When fluorite-type PtSn₂(110) (11.4 Å film) is calculated with WC, the density of states N(E) averaged over approximately EF ± 0.2 eV is 0.445 states/eV per atom.